Calculated properties

[rev-vdW-DF2//r2SCAN+rVV10] amorphous SiO2 surface with an OH density of 4.1 nm⁻², (cyclopentadienyl)indium adsorbed on a full inhibitor layer of (dimethylamino)trimethylsilane (bound by SiMe3(NMe2) + H* → SiC3H9* + C2H7N; 2.8 per nm²), less one molecule per cell,, 1.45 nm² supercell (remark: not checked against measurements; one patch of a glass that a learned potential made; the slab has a lower form): molecular ΔE_ads (negative for binding) = -0.54 eV
[rev-vdW-DF2//r2SCAN+rVV10] amorphous HfO2 surface with an OH density of 6.7 nm⁻², hexanethiol adsorbed, 1.19 nm² supercell (remark: not checked against measurements; one patch of a glass that a learned potential made): molecular ΔE_ads (negative for binding) = -1.08 eV
[HSE06-D3(BJ)//r2SCAN+rVV10] amorphous Al2O3 surface with an OH density of 7.2 nm⁻², GaCl3 adsorbed, 1.11 nm² supercell (remark: not checked against measurements; includes a surface proton's move; one patch of a glass that a learned potential made; the slab has a lower form): molecular ΔE_ads (negative for binding) = -2.32 eV
[optB88-vdW//r2SCAN+rVV10] bare Mo(110) surface, MoO2Cl2 adsorbed on a full inhibitor layer of benzotriazole (bound by benzotriazole → C6H5N3*; 2.0 per nm²), less one molecule per cell,, 1.54 nm² supercell (remark: not checked against measurements): molecular ΔE_ads (negative for binding) = -4.47 eV